When FeRh<sub>6</sub>Ir<sub>5</sub> intermetallic (space group No. 71) is calculated with r2SCAN meta-GGA, the Bader volume averaged over Fe sites is 9.7 Å^3, the Bader volume averaged over Rh sites is 13.4 Å^3 and the Bader volume averaged over Ir sites is 15.2 Å^3. We ran r2SCAN+rVV10 on Ge2 La6 P1 Se3 (space group No. 12) and found that its Bader volume averaged over La sites is 23.5 Å^3, its Bader volume averaged over Ge sites is 35.9 Å^3, its Bader volume averaged over P sites is 33.3 Å^3 and its Bader volume averaged over Se sites is 34.5 Å^3. We ran r2SCAN meta-GGA on As2 Fr3 La1 O8 (space group No. 164) and found that its Bader volume averaged over Fr sites is 38.5 Å^3, its Bader volume averaged over La sites is 19.0 Å^3, its Bader volume averaged over As sites is 7.6 Å^3 and its Bader volume averaged over O sites is 17.9 Å^3. We ran r2SCAN meta-GGA on the lanthanum platinum oxide La<sub>2</sub>PtO<sub>4</sub> (space group No. 139) and found that its Bader volume averaged over La sites is 17.9 Å^3, its Bader volume averaged over Pt sites is 19.2 Å^3 and its Bader volume averaged over O sites is 12.4 Å^3. We ran r2SCAN meta-GGA on Cu<sub>6</sub>Zn<sub>3</sub>Ga<sub>2</sub> intermetallic (space group No. 12) and found that its Bader volume averaged over Cu sites is 12.8 Å^3, its Bader volume averaged over Zn sites is 12.8 Å^3 and its Bader volume averaged over Ga sites is 14.2 Å^3. We ran r2SCAN meta-GGA on ordered CuBSe<sub>1.5</sub>S<sub>0.5</sub> (space group No. 5) and found that its Bader volume averaged over Cu sites is 13.7 Å^3, its Bader volume averaged over B sites is 6.2 Å^3, its Bader volume averaged over Se sites is 22.9 Å^3 and its Bader volume averaged over S sites is 20.7 Å^3. When the potassium bismuth tin bromide KBiSnBr<sub>6</sub> (space group No. 102) is calculated with r2SCAN+rVV10, the Bader volume averaged over K sites is 21.3 Å^3, the Bader volume averaged over Bi sites is 22.3 Å^3, the Bader volume averaged over Sn sites is 23.6 Å^3 and the Bader volume averaged over Br sites is 42.5 Å^3. We ran r2SCAN meta-GGA on the calcium platinum indium silicide Ca<sub>2</sub>Pt<sub>4</sub>InSi<sub>3</sub> (space group No. 115) and found that its Bader volume averaged over Ca sites is 13.1 Å^3, its Bader volume averaged over Pt sites is 25.2 Å^3, its Bader volume averaged over In sites is 17.2 Å^3 and its Bader volume averaged over Si sites is 13.5 Å^3. We ran r2SCAN meta-GGA on the rubidium protactinium niobium oxide RbPaNb<sub>2</sub>O<sub>8</sub> (space group No. 164) and found that its Bader volume averaged over Rb sites is 27.3 Å^3, its Bader volume averaged over Pa sites is 16.0 Å^3, its Bader volume averaged over Nb sites is 12.4 Å^3 and its Bader volume averaged over O sites is 20.3 Å^3. When C8H4IMnO3 (space group P212121) is calculated with r2SCAN+rVV10, the Bader volume averaged over Mn sites is 9.1 Å^3, the Bader volume averaged over H sites is 6.3 Å^3, the Bader volume averaged over C sites is 10.7 Å^3, the Bader volume averaged over O sites is 19.7 Å^3 and the Bader volume averaged over I sites is 44.6 Å^3. We ran r2SCAN meta-GGA on Ca<sub>2</sub>Cu<sub>3</sub>Zn<sub>4</sub> intermetallic (space group No. 69) and found that its Bader volume averaged over Ca sites is 13.3 Å^3, its Bader volume averaged over Cu sites is 16.2 Å^3 and its Bader volume averaged over Zn sites is 19.1 Å^3. When the yttrium chromium oxide Y<sub>3</sub>CrO<sub>6</sub> (space group No. 148) is calculated with r2SCAN+U, the Bader volume averaged over Y sites is 12.7 Å^3, the Bader volume averaged over Cr sites is 8.0 Å^3 and the Bader volume averaged over O sites is 14.7 Å^3. We ran r2SCAN+rVV10 on Na4Bi3MnSe8 (space group R-3m) and found that its Bader volume averaged over Na sites is 9.7 Å^3, its Bader volume averaged over Bi sites is 23.0 Å^3, its Bader volume averaged over Mn sites is 12.4 Å^3 and its Bader volume averaged over Se sites is 35.4 Å^3. When the manganese gallium silicide Mn<sub>2</sub>Ga<sub>2</sub>Si (space group No. 164) is calculated with r2SCAN meta-GGA, the Bader volume averaged over Mn sites is 11.8 Å^3, the Bader volume averaged over Ga sites is 16.2 Å^3 and the Bader volume averaged over Si sites is 16.1 Å^3. When the manganese fluoride MnF<sub>3</sub> (space group No. 150) is calculated with r2SCAN+U, the Bader volume averaged over Mn sites is 7.6 Å^3 and the Bader volume averaged over F sites is 13.1 Å^3. We ran r2SCAN meta-GGA on Rh<sub>7</sub>Ga<sub>3</sub> intermetallic (space group No. 12) and found that its Bader volume averaged over Rh sites is 15.2 Å^3 and its Bader volume averaged over Ga sites is 10.5 Å^3. When the indium sulfide In<sub>2</sub>S<sub>3</sub> (space group No. 8) is calculated with r2SCAN+rVV10, the Bader volume averaged over In sites is 15.9 Å^3 and the Bader volume averaged over S sites is 27.3 Å^3. We ran r2SCAN+rVV10 on C8H20I4N2Pb (space group P21/c) and found that its Bader volume averaged over N sites is 12.9 Å^3, its Bader volume averaged over H sites is 6.1 Å^3, its Bader volume averaged over Pb sites is 26.6 Å^3, its Bader volume averaged over C sites is 9.0 Å^3 and its Bader volume averaged over I sites is 53.2 Å^3. We ran r2SCAN meta-GGA on N11 Si6 Sm3 (space group No. 100) and found that its Bader volume averaged over Sm sites is 16.2 Å^3, its Bader volume averaged over Si sites is 3.1 Å^3 and its Bader volume averaged over N sites is 16.0 Å^3. We ran r2SCAN meta-GGA on Sc3RhPtGa3Ge (space group P-6) and found that its Bader volume averaged over Sc sites is 11.1 Å^3, its Bader volume averaged over Rh sites is 21.6 Å^3, its Bader volume averaged over Pt sites is 26.7 Å^3, its Bader volume averaged over Ga sites is 16.4 Å^3 and its Bader volume averaged over Ge sites is 25.3 Å^3. We ran r2SCAN+rVV10 on α-BeI<sub>2</sub> and found that its Bader volume averaged over Be sites is 2.6 Å^3 and its Bader volume averaged over I sites is 49.6 Å^3. We ran r2SCAN meta-GGA on YAu2Al4 (space group Pnma) and found that its Bader volume averaged over Y sites is 15.7 Å^3, its Bader volume averaged over Au sites is 35.4 Å^3 and its Bader volume averaged over Al sites is 10.2 Å^3. When F1 Si3 Sr5 (space group No. 140) is calculated with r2SCAN meta-GGA, the Bader volume averaged over Sr sites is 21.4 Å^3, the Bader volume averaged over Si sites is 44.5 Å^3 and the Bader volume averaged over F sites is 15.7 Å^3. We ran r2SCAN meta-GGA on As1 O4 Pr1 (space group No. 88) and found that its Bader volume averaged over Pr sites is 16.4 Å^3, its Bader volume averaged over As sites is 7.0 Å^3 and its Bader volume averaged over O sites is 13.6 Å^3. We ran r2SCAN meta-GGA on Ti<sub>3</sub>TaNi<sub>12</sub> intermetallic (space group No. 123) and found that its Bader volume averaged over Ti sites is 8.9 Å^3, its Bader volume averaged over Ta sites is 12.3 Å^3 and its Bader volume averaged over Ni sites is 12.2 Å^3. We ran r2SCAN meta-GGA on the silver zinc fluoride AgZnF<sub>6</sub> (space group No. 163) and found that its Bader volume averaged over Ag sites is 11.1 Å^3, its Bader volume averaged over Zn sites is 8.1 Å^3 and its Bader volume averaged over F sites is 13.4 Å^3. We ran r2SCAN meta-GGA on MgRhAl<sub>3</sub> intermetallic (space group No. 62) and found that its Bader volume averaged over Mg sites is 7.2 Å^3, its Bader volume averaged over Rh sites is 35.8 Å^3 and its Bader volume averaged over Al sites is 14.1 Å^3. We ran r2SCAN+U on Co1 O6 P2 (space group No. 15) and found that its Bader volume averaged over Co sites is 9.3 Å^3, its Bader volume averaged over P sites is 2.8 Å^3 and its Bader volume averaged over O sites is 14.5 Å^3. When the uranium ruthenium silicide U<sub>2</sub>Ru<sub>3</sub>Si<sub>5</sub> (space group No. 15) is calculated with r2SCAN meta-GGA, the Bader volume averaged over U sites is 19.6 Å^3, the Bader volume averaged over Ru sites is 18.3 Å^3 and the Bader volume averaged over Si sites is 14.0 Å^3. When Sc<sub>5</sub>Ni<sub>6</sub>Al intermetallic (space group No. 71) is calculated with r2SCAN meta-GGA, the Bader volume averaged over Sc sites is 10.5 Å^3, the Bader volume averaged over Ni sites is 19.4 Å^3 and the Bader volume averaged over Al sites is 10.1 Å^3. We ran r2SCAN meta-GGA on the lanthanum iridium germanide La<sub>4</sub>Ir<sub>2</sub>Ge (space group No. 122) and found that its Bader volume averaged over La sites is 23.2 Å^3, its Bader volume averaged over Ir sites is 32.5 Å^3 and its Bader volume averaged over Ge sites is 32.8 Å^3. When Sb1 Se1 (space group No. 44) is calculated with r2SCAN+rVV10, the Bader volume averaged over Sb sites is 27.6 Å^3 and the Bader volume averaged over Se sites is 31.2 Å^3.